First-principles data

O-vacancy defect with 2 added H near the interface of amorphous SiO₂ on amorphous InGaZnO₄, model 2, within non-crystalline InGaZnO₄, 6.6 Å from interface no. 1 by HISS (remark: one site in one model; a nearby site is lower; a lower state of another sort isn't counted; a lower structure may be missing; the passivant doesn't stay bonded at the defect; includes a wider rearrangement of the stack; an unsure charge correction; not checked against measurements) => ΔE of the passivation reaction with H₂ molecules as reference, E_F = midgap of a-InGaZnO₄ (ΔE < 0 exothermic) -7.49 eV